First-principles data

Calculations on an H atom (neighbours Zn at 1.67 Å (which has 3 O), Zn at 1.70 Å (3 O); nearest O at 2.47 and 2.49 Å) at an O vacancy holding one H (charge 0; as H on metal; the missing O was bonded to 2 Ga and 2 Zn; nearest metals Zn at 1.7 Å, Zn at 2.0 Å, Ga at 2.2 Å, Ga at 2.4 Å and Zn at 3.4 Å) in InGaZnO₄ in the amorphous phase with HSE06 on r2SCAN geometries (remark: not checked against measurements; a learned potential made the glass; this form is never the stable one in HSE06) yield an isotropic ¹H hyperfine coupling of 9.3 MHz, a principal ¹H hyperfine value (smallest in size) of 7.9 MHz, a principal ¹H hyperfine value (middle in size) of 8.6 MHz and a principal ¹H hyperfine value (largest in size) of 11.4 MHz.
With HSE06 on r2SCAN geometries, we obtain for an H that isn't a hydroxyl's at an O vacancy holding two H (charge +1; with a neutral H atom or a hole on O) in amorphous gallium-zinc oxide (5:1 Ga:Zn) (remark: not checked against measurements; a learned potential made the glass; such forms are almost never the stable ones; some sites aren't minima in HSE06) an isotropic ¹H hyperfine coupling (mean over 6 sites) of 596 MHz, an isotropic ¹H hyperfine coupling (lowest of 6 sites) of 5.0 MHz, an isotropic ¹H hyperfine coupling (highest of 6 sites) of 1293 MHz and a scatter (1σ) of the isotropic ¹H hyperfine coupling (over 6 sites) of 535 MHz.
Calculations on an H that isn't a hydroxyl's at an O vacancy holding one H (charge 0; with one electron trapped on metals) in amorphous oxide with a metal composition of In:Ga:Zn = 3:2:1 with LAK on r2SCAN geometries (remark: not checked against measurements; a learned potential made the glass; such forms are almost never the stable ones; most sites may ionize in a larger cell; some sites have a separate and much higher structure than the next lower charge's) yield an isotropic ¹H hyperfine coupling (mean over 14 sites) of 66 MHz, an isotropic ¹H hyperfine coupling (lowest of 14 sites) of 4.0 MHz, an isotropic ¹H hyperfine coupling (highest of 14 sites) of 281 MHz, a scatter (1σ) of the isotropic ¹H hyperfine coupling (over 14 sites) of 72 MHz, an isotropic ¹H hyperfine coupling (mean over the 5 sites where it's bonded to 1 Ga and 1 Zn) of 21 MHz and an isotropic ¹H hyperfine coupling (mean over the 3 sites where it's bonded to 1 In and 1 Ga) of 57 MHz.
Calculations on an H atom (neighbours In at 1.80 Å (which has 4 O), Zn at 2.13 Å (4 O); nearest O at 2.49 and 2.62 Å) at an O vacancy with one H 2.4 Å away (charge 0; as H on metal; the missing O was bonded to 2 In, 1 Ga and 1 Zn; the metals nearest to the vacant site are In at 2.0 Å, In at 2.1 Å, Ga at 2.2 Å, Zn at 2.5 Å and Zn at 3.6 Å) in amorphous oxide with a metal composition of In:Ga:Zn = 1:3:2 with LAK on r2SCAN geometries (remark: not checked against measurements; a learned potential made the glass; this form is never the stable one in HSE06) yield an isotropic ¹H hyperfine coupling of 28 MHz, a principal ¹H hyperfine value (smallest in size) of 25.0 MHz, a principal ¹H hyperfine value (middle in size) of 25.8 MHz and a principal ¹H hyperfine value (largest in size) of 33.2 MHz.
Calculations on an H atom (neighbours Zn at 1.62 Å (which has 2 O), Zn at 1.69 Å (3 O); nearest O at 2.67 and 2.75 Å) at an O vacancy holding one H (charge 0; as H on metal; the missing O was bonded to 1 Ga and 2 Zn; nearest metals Zn at 1.2 Å, Ga at 1.7 Å, Zn at 2.5 Å, Zn at 3.3 Å and Ga at 3.4 Å) in amorphous Ga-Zn oxide (Ga:Zn = 1:2) with r2SCAN meta-GGA (remark: not checked against measurements; a learned potential made the glass; it may ionize in a larger cell; this form is never the stable one in HSE06) yield an isotropic ¹H hyperfine coupling of 218 MHz, a principal ¹H hyperfine value (smallest in size) of 211 MHz, a principal ¹H hyperfine value (middle in size) of 213 MHz and a principal ¹H hyperfine value (largest in size) of 228 MHz.
With HSE06 on r2SCAN geometries, we obtain for an H that isn't a hydroxyl's at an O vacancy holding one H (charge 0; with one electron trapped on metals) in amorphous oxide with a metal composition of In:Ga:Zn = 3:1:1 (remark: not checked against measurements; a learned potential made the glass; such forms are almost never the stable ones; most sites may ionize in a larger cell; some sites aren't minima in HSE06; some sites have a separate and much higher structure than the next lower charge's) an isotropic ¹H hyperfine coupling (mean over 12 sites) of 80 MHz, an isotropic ¹H hyperfine coupling (lowest of 12 sites) of 20 MHz, an isotropic ¹H hyperfine coupling (highest of 12 sites) of 239 MHz, a scatter (1σ) of the isotropic ¹H hyperfine coupling (over 12 sites) of 57 MHz, an isotropic ¹H hyperfine coupling (mean over the 4 sites where it's bonded to 2 In) of 72 MHz and an isotropic ¹H hyperfine coupling (mean over the 5 sites where it's bonded to 1 In and 1 Zn) of 101 MHz.